First-principles data

Formula	Case	Functional	Remark	Formation energy E_f of the defect with charge +4 for a Fermi level at the top of the valence band [eV]
alpha-gallium sesquioxide	Pd_i, chemical potentials referenced to the elemental phases	hybrid DFT (HSE06)	a lower state may be missing; the guest may have taken a host atom's site; a hybrid suits this metal reservoir poorly; not checked against measurements	-3.95